Calculated properties

AlI3 adsorbed on Al/Co-terminated CoAl(110) precovered with 14.3 Al per nm², 0.91 nm² cell by rev-vdW-DF2 -> nearest-neighbor distance from adsorbate Al to surface Al 2.78 Å, d_min(I–Al), adsorbate I to surface Al 2.69 Å, longest intra-adsorbate Al-I bond length 2.84 Å